Formula  Space group  System  Theory  Remark  Principal HFCC A(⁷³Ge), smallest in magnitude [MHz]  Intermediate-magnitude principal value of the ⁷³Ge hyperfine tensor [MHz]  Largest-magnitude principal value of the ⁷³Ge hyperfine tensor [MHz]
diamond-cubic Ge  Fd-3m  S on Ge's site next to interstitial O, at the measured lattice, charge +1, spin 1/2, about C1 symmetry, nucleus: Ge with 4 Ge at 2.44 to 2.45 Å, 3.92 Å from the atom with the most spin  HSE  the isotropic part lacks core polarization  -22.5  -23.3  -27.5
rutile germanium dioxide  -  complex of Si replacing Ge and an O-site vacancy (Si$_{Ge}$–V$_{O}$), charge +1, spin 1/2, about C2v symmetry, nucleus: Ge with 6 O at 1.88 to 1.93 Å, 3.41 Å from the atom with the most spin  HSE  this charge is never the stable one; the isotropic part lacks core polarization  -37.8  -37.9  -42.3